formula & space group & system & functional & Re(ñ) of the film at 365 nm & film extinction coefficient at 365 nm \\
\hline
ReW2Ti3Si12 & C222 & gap: HSE06, wavelength: 365, period: 100, width: 30, height: 135 & r2SCAN, with independent particles & 4.02 & 2.45 \\